DFT results

cubic C in Fd-3m, intrinsic stacking fault (ISF) on (111), with 2×10²⁰ free holes per cm³ by HSE06 on r2SCAN geometries (remark: not checked against measurements) -> fault energy per unit area 312 mJ/m²
cubic AsGa in F-43m, twinned slab bounded by two (111) twin boundaries three interplanar spacings apart, both faces together by PBEsol on r2SCAN geometries (remark: not checked against measurements) -> fault energy per unit area 45.4 mJ/m²
hexagonal AlN in P6₃mc, I_2 stacking fault on (0001), with 2×10²⁰ free electrons per cm³ by DFT-r2SCAN (remark: not checked against measurements) -> fault energy per unit area 157 mJ/m²
hexagonal Y in P6₃/mmc, coherent twin interface on the (10-11) plane by RPBE on r2SCAN geometries (remark: not checked against measurements) -> fault energy per unit area 67.9 mJ/m²
cubic GaP in F-43m, coherent twin interface on the (111) plane, a rotation twin, with 2×10²⁰ free holes per cm³ by HSE06 on r2SCAN geometries (remark: not checked against measurements; the cell has little or no gap) -> fault energy per unit area 16.8 mJ/m²
hexagonal OZn in P6₃mc, I_2 stacking fault on (0001) by PBEsol on r2SCAN geometries (remark: the same calculation in r2SCAN missed its lab check) -> fault energy per unit area 53.6 mJ/m²
deformation-type (intrinsic) stacking fault on (111) in a random fcc Cu₀.₇₅Ni₀.₂₅ alloy, without segregation by RPBE on r2SCAN geometries (remark: the same calculation in r2SCAN missed its lab check) -> stacking fault energy (SFE) 60.0 mJ/m²
hexagonal CSi in P6₃mc, SSSF (3,1) on (0001), 4H polytype, Zhdanov numbers counted towards the Si face by HSE06 on r2SCAN geometries -> fault energy per unit area 14.7 mJ/m²
hexagonal Si in P6₃/mmc, four-layer ABC-stacked (cubic) inclusion on (0001), both faces together by LDA on r2SCAN geometries (remark: not checked against measurements) -> fault energy per unit area -112 mJ/m²
Rh in Fm-3m, coherent twin boundary on (111), under 3% tensile strain along the plane's normal, counting the work against that constant stress by LDA on r2SCAN geometries (remark: not checked against measurements) -> fault energy per unit area 105 mJ/m²
hexagonal Ru in P6₃/mmc, I_2 stacking fault on (0001), in a short supercell by DFT-r2SCAN (remark: this method missed its lab check on alloys) -> fault energy per unit area 663 mJ/m²
cubic TeZn in F-43m, intrinsic stacking fault (ISF) on (111) by LDA on r2SCAN geometries -> fault energy per unit area 24.3 mJ/m²
hexagonal SZn in P6₃mc, I_2 stacking fault on (0001) by LDA on r2SCAN geometries -> fault energy per unit area -18.0 mJ/m²
cubic AlNi in Pm-3m, APB on (110), with a shift of 1/2[1-11], after sliding sideways from the ideal structure, under 2% compressive biaxial strain in the plane by RPBE on r2SCAN geometries (remark: the same calculation in r2SCAN missed its lab check) -> fault energy per unit area 459 mJ/m²
InP in F-43m, twin lamella three spacings thick on (111), both faces together by LDA on r2SCAN geometries (remark: not checked against measurements) -> fault energy per unit area 21.0 mJ/m²
hexagonal InN in P6₃mc, I_2 stacking fault on (0001), under 3% compressive strain along the plane's normal, counting the work against that constant stress by DFT-r2SCAN (remark: not checked against measurements) -> fault energy per unit area 118 mJ/m²
hexagonal BeO in P6₃mc, (10-10) inversion domain boundary with the IDB* structure, under 3% compressive strain along the plane's normal, counting the work against that constant stress by LDA on r2SCAN geometries (remark: not checked against measurements) -> fault energy per unit area 281 mJ/m²
cubic Ge in Fd-3m, intrinsic stacking fault (ISF) on (111), under 3% tensile strain along the plane's normal, counting the work against that constant stress by HSE06 on r2SCAN geometries (remark: not checked against measurements; the cell has little or no gap) -> fault energy per unit area 56.6 mJ/m²
cubic AlSb in F-43m, embedded four-layer slab with hexagonal stacking on (111), both faces together by HSE06 on r2SCAN geometries (remark: not checked against measurements) -> fault energy per unit area 57.0 mJ/m²
cubic AsIn in F-43m, APB on (110), after sliding sideways from the ideal structure, with 10×10²⁰ free electrons per cm³ by HSE06 on r2SCAN geometries (remark: not checked against measurements; the cell has little or no gap) -> fault energy per unit area 407 mJ/m²
Ag in Fm-3m, intrinsic stacking fault on (111), under 3% compressive strain along the plane's normal, counting the work against that constant stress by LDA on r2SCAN geometries (remark: not checked against measurements) -> fault energy per unit area 39.5 mJ/m²
hexagonal GaN in P6₃mc, (0001) intrinsic stacking fault with ...ABABCBCB... stacking, with 2×10²⁰ free holes per cm³ by DFT-r2SCAN (remark: not checked against measurements) -> fault energy per unit area 25.0 mJ/m²
cubic BeTe in F-43m, twinned slab bounded by two (111) twin boundaries three interplanar spacings apart, both faces together by HSE06 on r2SCAN geometries (remark: not checked against measurements) -> fault energy per unit area 23.1 mJ/m²
GaSb in F-43m, antiphase boundary on (110), with 2×10²⁰ free holes per cm³ by DFT-r2SCAN (remark: not checked against measurements) -> fault energy per unit area 189 mJ/m²
deformation-type (intrinsic) stacking fault on (111) in a random fcc Au₀.₉₁₇Pd₀.₀₈₃ alloy, without segregation by DFT-r2SCAN (remark: this method missed its lab check) -> stacking fault energy (SFE) 48.6 mJ/m²
cubic Au in Fm-3m, coherent twin interface on the (111) plane, under 3% tensile strain along the plane's normal, counting the work against that constant stress by DFT-r2SCAN (remark: not checked against measurements) -> fault energy per unit area 6.7 mJ/m²
deformation-type (intrinsic) stacking fault on (111) in a random fcc Cu₀.₉₁₇Ni₀.₀₈₃ alloy, without segregation by PBEsol on r2SCAN geometries (remark: the same calculation in r2SCAN missed its lab check) -> stacking fault energy (SFE) 62.1 mJ/m²
the intrinsic stacking fault on (111) in a random fcc Cu0.917Ge0.083 alloy, without segregation by RPBE on r2SCAN geometries (remark: the same calculation in r2SCAN missed its lab check) -> stacking fault energy (SFE) -2.9 mJ/m²
cubic Al₃Sc in Pm-3m, complex stacking fault lying in the (111) plane, with a shift of 1/6[11-2] by LDA on r2SCAN geometries (remark: the same calculation in r2SCAN missed its lab check) -> fault energy per unit area 569 mJ/m²
hexagonal Cd in P6₃/mmc, T2 (I3) stacking fault on (0001) by RPBE on r2SCAN geometries (remark: not checked against measurements) -> fault energy per unit area 28.1 mJ/m²
I2 stacking fault on (0001) in a random wurtzite Al0.917B0.083N alloy, without segregation by DFT-r2SCAN (remark: this method missed its lab check) -> stacking fault energy (SFE) 199 mJ/m²
cubic Cu₃Pd in Pm-3m, coherent twin interface on the (111) plane by PBEsol on r2SCAN geometries (remark: not checked against measurements) -> fault energy per unit area -8.7 mJ/m²